At the r2SCAN meta-GGA level, the (110) facet of Pb₂CdSeTe₂ (C2/m) (12.5 Å film) shows a calculated electronic band gap of 1.25 eV.